Simulation summary

compound; case; method; lowest optical phonon frequency at Γ (imaginary shown as negative) [cm⁻¹]
antifluorite Mg2Si; -2.25% biaxial strain in the (001) plane; SevenNet-l3i5 (machine-learned potential); 193.2